Calculated properties

Task: estimate the r2SCAN ΔSCF on r2SCAN+rVV10 geometries result for a C atom (in C8H20HfO4; bonded to 2 H, O and C; C-O 1.45 Å, C-C 1.51 Å) of reacted Hf(OEt)4 (split into C6H15HfO3 (on O) and C2H5O (on Si)) on amorphous SiO2 with 4.1 OH per nm² (coverage 0.34 per nm²) (remark: not checked against measurements; one small patch, and a learned potential made the glass; the surface is metastable, as it has a lower form; other products may be lower).
Answer: core-level C 1s binding-energy shift (relative to C bonded to 2 H, O and C in gaseous Hf(OEt)4) 0.39 eV, initial-state part of the C 1s shift (relative to C bonded to 2 H, O and C in gaseous Hf(OEt)4) 1.07 eV and final-state (screening) part of the C 1s shift (relative to C bonded to 2 H, O and C in gaseous Hf(OEt)4) -0.68 eV

Q: What does optB88-vdW//rev-vdW-DF2 give for the (110) surface plane of monoclinic CuAl [C2/m, monoclinic] (outer planes as cut: Al/Al/Al/Cu at depths of 0.0/0.5/0.9/1.4 Å, axes: 12.1 × 4.1 × 6.9 Å) (remark: not checked against measurements; the surface reconstructs far from this termination)?
A: The surface energy γ (at mid-range chemical potentials) is 1.3 J m⁻².

Task: estimate the DLPNO-CCSD(T)/CBS//B3LYP-D4 plus ωB97M-V/SMD solvation result for the water-induced splitting of the Si–N linkage of Si(OH)₃-N(SiH₃)₂ (a molecular model of silicon nitride) in aqueous media (extra explicit H2O: 3, medium: pure water, mechanism: associative) (remark: this method missed its lab check; in ωB97M-V/SMD it lies below a neighboring minimum, so is no barrier from that side).
Answer: free energy of activation from the separated reactants to the first transition state at 25 °C (Si–O bond formation with 2 hydrogen transfers) 107.3 kJ mol⁻¹

Q: What does r2SCAN-D4//ωB97X-D3(BJ) give for the vapor-phase elimination of atomic H from NH₂Br to give NHBr (remark: not checked against measurements)?
A: The 0 K bond dissociation energy is 3.72 eV.

Q: What does r2SCAN-D4//ωB97X-D3(BJ) give for dissociative electron attachment to gas-phase C₆F₆ yielding F⁻ and C₆F₅ (parent molecule: hexafluorobenzene) (remark: not checked against measurements)?
A: The thermodynamic threshold (T = 0 K) is 1.81 eV.

Task: estimate the hybrid DFT (HSE06) result for V_O near the a-HfO₂/a-InGaZn₄O₇ interface (site with 1 In and 3 Zn neighbors in amorphous InGaZn₄O₇, 5.5 Å away from interface 1) (remark: one site in one model; the glass itself may hold the carrier; a nearby site is lower; a lower state of another sort isn't counted; not converged with the cell's size; a lower structure may be missing; this method missed its lab check).
Answer: Fermi level above the amorphous InGaZn₄O₇ VBM at which charge states +2 and 0 have equal formation energy 2.45 eV, Ec − E(+2/0), amorphous InGaZn₄O₇ 0.02 eV, Fermi level above the amorphous HfO₂ VBM at which charge states +2 and 0 have equal formation energy 2.15 eV and Ec − E(+2/0), amorphous HfO₂ 3.41 eV

Q: What does rev-vdW-DF2 give for Pt interstitial inside the layer of free-standing monolayer 1T-PtSe₂ (remark: the same atoms are lower as another defect; such values missed their lab check)?
A: The ε(+/0) − Ev is 0.12 eV, the Ec − ε(+/0) is 1.18 eV, the CTL (+1/0) w.r.t. vacuum is -5.74 eV, the ε(0/−) − Ev is 1.37 eV, the Ec − ε(0/−) is -0.07 eV and the CTL (0/-1) w.r.t. vacuum is -4.49 eV.

Task: estimate the rev-vdW-DF2 result for SiClF(a) → SiCl(a) + F(a) on the Si-terminated (111) face of NiSi₂.
Answer: r(F···Si) of the scissile bond in the transition structure 2.08 Å, absolute value of the transition-state imaginary frequency, frozen slab 157 cm^-1, Bader charge on the adsorbate in the transition state (net) -0.61 e and ΔZPE‡ (forward) -0.03 eV